crystal & functional & remark & result \\
\hline
amorphous 79.5ZrO$_{2}$–20.5Al$_{2}$O$_{3}$ (mol%) & r²SCAN+rVV10 & a learned potential made the glass & dens. 4.941 g cm⁻³; Young's modulus E 142 GPa; mean cationic coordination number ⟨CN⟩ 5.95; average bond length d$_{avg}$ 2.050 angstrom; energy of formation ΔE$_{f}$ -3.52 eV atom⁻¹ \\
amorphous Sb48Se52 & r²SCAN with HSE06's shift & a learned potential made the glass; this method failed a lab check: Tauc gap, between like materials & theoretical Tauc bandgap E$_{g}$ 0.997 eV \\
a-Ge$_{26}$Si$_{17}$Se$_{34.8}$Te$_{22.2}$ & HSE06 & a learned potential made the glass & theoretical band gap E$_{g}$ excluding band-tail states 1.90 eV \\
amorphous Si69Ca31 oxide & r2SCAN & a learned potential made the glass & static k value 6.02 \\
a-Ge$_{46}$Te$_{41}$Se$_{13}$ & r²SCAN with HSE06's shift & a learned potential made the glass; this method failed a lab check: Tauc gap, between like materials & theoretical Tauc bandgap E$_{g}$ 0.454 eV \\
amorphous 35.1ZrO$_{2}$–17Ta$_{2}$O$_{5}$–24.6TiO$_{2}$–23.4HfO$_{2}$ (mol%) & r²SCAN with HSE06's shift & a learned potential made the glass & theoretical Tauc bandgap E$_{g}$ 4.52 eV; refractive index at 633 nm 2.175 \\
a-Si$_{23}$Ge$_{16}$Sb$_{10}$Te$_{51}$ & r²SCAN with HSE06's shift & a learned potential made the glass; this method failed a lab check: Tauc gap, between like materials & theoretical Tauc bandgap E$_{g}$ 0.769 eV \\
amorphous 32.5Sc$_{2}$O$_{3}$–39.7ZrO$_{2}$–27.8HfO$_{2}$ (mol%) & r²SCAN with HSE06's shift & a learned potential made the glass & theoretical Tauc bandgap E$_{g}$ 5.22 eV; refractive index at 633 nm 2.130 \\
a-Si$_{0.7}$Ba$_{0.2}$Y$_{0.1}$O$_{1.361}$N$_{0.259}$ & r2SCAN & a learned potential made the glass & static k value 8.70 \\
a-B$_{46}$H$_{27}$N$_{27}$ (density 2.744 g/cm³) & r²SCAN with HSE06's shift & a learned potential made the glass; this method failed a lab check: refractive index & refractive index at 633 nm 2.526 \\
amorphous 77.7ZnO–18.7SnO$_{2}$–3.6Ga$_{2}$O$_{3}$ (mol%) & r2SCAN & a learned potential made the glass & static k value 13.5 \\
a-Ga$_{23}$In$_{7}$Se$_{70}$ & r²SCAN+rVV10 & a learned potential made the glass & dens. 4.701 g cm⁻³; Young's modulus E 26.1 GPa; average bond length d$_{avg}$ 2.479 angstrom; energy of formation ΔE$_{f}$ -0.412 eV atom⁻¹ \\